DFT results

At the r²SCAN level, Ag$_2$CuPd$_8$ (C2/m) shows a Pd 4d PDOS at E$_F$ (states/eV/Pd atom) of 1.13, a Cu 3d PDOS at E$_F$ (states/eV/Cu atom) of 0.31 and an Ag 4d PDOS at E$_F$ (states/eV/Ag atom) of 0.11.
At the r²SCAN level, Ni$_7$Sc$_3$B$_2$ (R-3m) shows a Sc 3d PDOS at E$_F$ (states/eV/Sc atom) of 0.57, a Ni 3d PDOS at E$_F$ (states/eV/Ni atom) of 0.52 and a B 2p PDOS at E$_F$ (states/eV/B atom) of 0.30.
According to r²SCAN, Ir$_6$Ni$_5$W (Immm) has a W 5d PDOS at E$_F$ (states/eV/W atom) of 0.38, a Ni 3d PDOS at E$_F$ (states/eV/Ni atom) of 0.80 and an Ir 5d PDOS at E$_F$ (states/eV/Ir atom) of 0.87.
At the r²SCAN level, Ta2NbMn (P4/mmm) shows a Ta 5d PDOS at E$_F$ (states/eV/Ta atom) of 0.49, a Nb 4d PDOS at E$_F$ (states/eV/Nb atom) of 0.71 and a Mn 3d PDOS at E$_F$ (states/eV/Mn atom) of 0.46.